YAl$_{3}$N$_{4}$ (Cm), Pb atom occupying an Al lattice site, chemically ordered alloy, 2a site, 4 N neighbors, mean bond length 1.96 Å
functional: HSE06
nearest-neighbor Pb-N distance (charge state +1): 2.16 Å
displacement of Pb from the lattice site in charge state +1: 0.06 Å
nearest-neighbor Pb-N distance (charge state -1): 2.28 Å
displacement of Pb from the lattice site in charge state -1: 0.10 Å
nearest-neighbor Pb-N distance (charge state -2): 2.37 Å
displacement of Pb from the lattice site in charge state -2: 0.29 Å